r²SCAN gives VMnIrNi (Pmmm, #47) (remark: doubtful) a formation energy of -0.40 eV atom⁻¹. GGA-PBEsol predicts that InAlAsSb (Pmm2, #25) (uniaxial [010] strain of +1.2%) has a wavenumber of the lowest-lying optical phonon at the Brillouin zone centre (negative if imaginary) of 32.46 1/cm.